Calculated properties

Formula	Symmetry	System	Method	Remark	Result
c-boron phosphide	-	W interstitial	HSE06	a lower state may be missing; unreliable, as a larger cell changes the relaxation energy greatly; this method missed its lab check on levels	relaxation energy (electron capture at charge +1) 0.30 eV
(Mg, Ta)-codoped w-AlN with Mg on 25% and Ta on 12.5% of cation sites	-	(0001) film, -3% biaxial strain, Al30Mg12Ta6N48 SQS cell, homogeneous polarization switching via the h-BN-like structure	r²SCAN+rVV10	this method missed its lab check; real films switch at far lower fields	intrinsic coercive field from the path's steepest slope (forward) 38.2 MV/cm; intrinsic coercive field from the path's steepest slope (backward) 36.3 MV/cm
wurtzite gallium nitride	-	Li replacing Ga next to Fe replacing Ga, ground-state structure at each charge state q	r2SCAN	the spin is unsure; not checked against measurements	relaxation volume (charge 0) 0.7 Å³; slope of the formation energy with tensile biaxial strain in the (001) plane (charge 0) -10 meV/%; slope of the formation energy with tensile strain under uniaxial stress along [100] (charge 0, minimum over orientations) -13 meV/%; slope of the formation energy with tensile strain under uniaxial stress along [100] (charge 0, maximum over orientations) 16 meV/%
Ti at the grain boundary of a Σ7 (321)[-111] symmetric tilt bicrystal of fcc Ir	-	substituted for Ir, areal solute concentration 3.62 atoms/nm²	r2SCAN	the solute's site lies off the boundary plane	shortest Ti-Ir distance 2.59 Å; Bader charge of the Ti solute 1.63 e; expansion normal to the boundary, relative to the clean one 0.03 Å
bare Co(0001)	-	C atom (bonded to H, 2 C and Ru, and to Co of the surface) of intact adsorbed RuCp2, coverage 1.19 per nm²	r²SCAN on r²SCAN+rVV10 geometries	partly dissociated, with a bond stretched by over 18%; at best metastable, as a reacted form is lower	Bader charge of C (ground state) -0.23 e; Bader charge of C (with the core hole, counting its charge) -1.09 e; adsorbate's gain of Bader electrons with the core hole (which overstates the charge transfer) 0.90
amorphous oxide with a metal composition of In:Ga:Zn = 1:2:1	-	O atom (neighbours Ga at 1.85 Å (which has 4 O), Zn at 1.92 Å (4 O), In at 2.06 Å (4 O); 3.03 Å from the defect) at an O vacancy (charge 0; the missing O was bonded to 1 In, 1 Ga and 1 Zn; nearest metals Ga at 1.7 Å, Zn at 1.7 Å, In at 2.9 Å, Ga at 3.1 Å and Ga at 3.2 Å)	LAK on r²SCAN geometries	such values missed their lab check; a learned potential made the glass; includes a lasting rearrangement of the glass	quadrupole coupling C_Q of ¹⁷O 5.48 MHz; field-gradient asymmetry η 0.62
layered hexagonal (held flat) AlN with Y on 25% of the cation sites, with the dopants filling adjacent basal planes in turn	-	stress-free, Al36Y12N48 cell	r²SCAN+rVV10	-	effective coordination number of Y 4.4; mean bond length of Y 2.127 Å; effective coordination number of Al 4.6; mean bond length of Al 2.035 Å; effective coordination number of N 4.5; mean bond length of N 2.056 Å
α-aluminum oxide	R-3c	vanadium replacing Al, ground-state structure at each charge state q	HSE06	not checked against measurements	transition level above valence band (0/-1) 5.11 eV; pressure coefficient of the transition level's height above the valence band (0/-1) 18 meV/GPa; pressure coefficient of the transition level's depth below the conduction band (0/-1) 33 meV/GPa
CH3CH2O on Rh(111) precovered with C5HF6O2 (hfac) at 1.3 per nm²	-	1.57 nm² cell, hfac: hexafluoroacetylacetonate	rev-vdW-DF2	this method missed its lab check on clean surfaces; the clean surface's cell may differ in width	change in adsorption energy from the clean surface (positive if weaker) -0.24 eV
isolated Li atom on free-standing monolayer 1H-MoS2 stretched biaxially by 6%, with two closest-spaced S vacancies on opposite faces	-	at its adsorption site	r²SCAN+rVV10	this method missed its lab check	distance from the sheet's mid-plane 2.47 Å
baddeleyite-type hafnia	-	Pd replacing Hf, charge +2, spin 1, about C1 symmetry, nucleus: O with 1 Pd at 2.10 Å and 3 Hf at 2.20 to 2.46 Å, 3.14 Å from the atom with the most spin	PBEsol on HSE06 geometries	-	isotropic ¹⁷O hyperfine coupling a -4.23 MHz; axial ¹⁷O hyperfine coupling b (A∥ = a + 2b) -4.58 MHz; quadrupole coupling eQVzz/h of ¹⁷O -5.12 MHz; net spin on the atom (in its Voronoi cell) 0.060 electrons
a-SiO2 at a surface coverage of 4.1 OH/nm²	-	reaction O-H* + O-Ti(C5H5)(NMe2)2* → (O)2Ti(C5H5)(NMe2)* + HNMe2 (later ligand exchange; following O-H* + TiCp(NMe2)3 → O-Ti(C5H5)(NMe2)2* + HNMe2; the grafted Ti is bonded to one O of the surface), in-plane supercell area of 1.45 nm²	HSE06-D3(BJ)//r²SCAN+rVV10 with a ωB97M-V cluster correction	r2SCAN+rVV10 missed its lab check on barriers; one patch of a glass that a learned potential made	activation barrier 0.34 eV; reverse barrier (from the adsorbed products) 0.80 eV; overall barrier (largest rise from any state to a later one, desorption included) 0.41 eV
amorphous oxide with a metal composition of In:Ga:Zn = 1:3:2	-	Zn atom (bonded to 4 O; 3.20 Å from the defect) at an O vacancy (charge +2; the missing O was bonded to 2 In and 1 Ga; nearest metals In at 2.2 Å, Ga at 2.8 Å, In at 3.0 Å, Zn at 3.2 Å and Ga at 3.3 Å)	r2SCAN	such values missed their lab check; a learned potential made the glass	quadrupole coupling C_Q of ⁶⁷Zn 30.4 MHz; field-gradient asymmetry η 0.59
F-terminated m-ZrO2(-111) (18.0 F nm⁻²)	-	reaction Zr(acac)3* + F* + Sn(acac)2(g) → Zr(acac)4* + SnF(acac)(g) at a top Zr atom (originally bonded to 6 F; already out on the surface, 6.4 Å from its lattice site), restructured surface, 1.33 nm² supercell	HSE06-D3(BJ)//r²SCAN+rVV10	not checked against measurements; a state may be metastable; crowded by its periodic images; the surface has many rebuilt forms, and lower ones may exist; the surface is metastable, as it has a lower form	reaction energy of the ligand's uptake 0.46 eV
an extra La atom in hydrogenated amorphous silicon carbonitride (SiCN:H) with 39% H	-	charge 0, mean over cells' lowest sites	PBEsol on r²SCAN geometries	not checked against measurements; the glass is a bond-switching model	solution energy (against bulk La) 0.04 eV
zirconium (Zr)	P6_3/mmc	vacancy-assisted Ga migration, replacing zirconium, with a zirconium-site vacancy as its partner	r2SCAN	-	magnetic moment of Ga (at the transition state) 0 μB; relaxation volume (at the transition state) -15.4 Å³; shortest Ga-Zr distance (at the transition state) 2.80 Å
transition state of the gas-phase protolysis Mo((CH3)3CN)2Cl2 + HCOOH → Mo((CH3)3CN)2(HCOO)Cl + HCl	-	S = 0 pathway	ωB97X-D3(BJ)	-	Mo-Cl distance (breaking bond) 3.16 Å; Mo-Cl Mayer bond order (breaking bond) 0.28; H-O distance (breaking bond) 1.51 Å; H-O Mayer bond order (breaking bond) 0.18; Mo-O distance (forming bond) 2.01 Å; Mo-O Mayer bond order (forming bond) 0.47
Pt_6/1T-PtSe2 (monolayer)	-	lowest-energy isomer identified, without surface reaction	PBEsol	the same calculation in r2SCAN+rVV10 missed its lab check; rests on an intact structure that is metastable against reacting with the surface; the program warned about an electronic state	binding energy per atom against free atoms (positive if bound) 4.67 eV
bare m-ZrO2(-111) surface	-	surface Zr atom (bonded to 6 O, and to O of the adsorbate; 1.1 Å below the adsorbate-free surface's top heavy atom) beside intact adsorbed SiMe3(OMe), areal coverage of 0.75 per square nanometer	r²SCAN on r²SCAN+rVV10 geometries	at best metastable, as a reacted form is lower	Bader charge of Zr (ground state) 2.67 e; Bader charge of Zr (with the core hole, counting its charge) 2.71 e
migration of indium in the plane of the coincidence interface between Ir(111) and the Ti-terminated (111) face of TiN	-	16:13 lattice match, 13.9° rotation, strains of 0.8% and 0.8% in TiN	r2SCAN	this method missed its lab check; an idealized interface	energy of the substitutional In above the most stable state of In there 0.00 eV
Ni at the Σ9 (114)[1-10] symmetric tilt grain boundary in fcc Cu	-	substituting on the most open Cu site, one solute atom per 1.08 nm²	r2SCAN	this method missed its lab check	segregation energy from a substitutional site in bulk Cu (negative if bound) 0.10 eV
H interstitial in an amorphous In-Sc mixed oxide (In:Sc = 5:1 by moles of metal)	-	-	HISS	a learned potential made the glass; not checked against measurements; leaves out levels buried in the valence band; some of its traps are shallow in r2SCAN, and may ionise in a larger cell	standard deviation over sites of the filled Kohn-Sham defect level (charge -1, as a hydroxyl beside two trapped electrons) 0.34 eV
shorted parallel-plate capacitor made of (0001)-oriented WZ Ga0.67Sc0.33N and (001)-oriented, aluminum-terminated IrAl electrodes	-	thickness 8 cation layers, zigzag-chain ordering of the minority cation, IrAl in the CsCl structure strained to the film's in-plane lattice, single domain, abrupt interfaces	PBEsol on r²SCAN+rVV10 geometries	the same calculation in r2SCAN+rVV10 missed its lab check; includes any change in the interface's bonding	change in the electron barrier on polarization switching (pointing away from the electrode minus toward it) -1.13 eV
zircon-type hafnium silicate	-	La replacing Hf, charge 0, spin 1/2, about C1 symmetry, nucleus: Hf with 8 O at 2.03 to 2.30 Å, 2.09 Å from the atom with the most spin	HSE06	the defect's images may have set the spin's place	net spin on the atom (in its Voronoi cell) -0.013 electrons; net p spin on the atom (in its PAW sphere) -0.001 electrons; net d spin on the atom (in its PAW sphere) -0.012 electrons